* MgO2Zn (Pmc2_1, no. 26), Si_O, ordered alloy, Wyckoff position 2a, neighbors: 2 Mg + 2 Zn, mean distance 1.98 Å: r2SCAN closest silicon–oxygen distance, charge state +2 1.69 Å, Si dopant offset from the lattice site at q = +2 2.17 Å